Computed values

With HSE06, we obtain for CaSnSe2 (space group P4/mmm, #123) (remark: doubtful: it includes the strain energy of another functional's geometry) an energy of mixing from SnSe and CaSe in the Fm-3m structure of 85.45 meV/atom.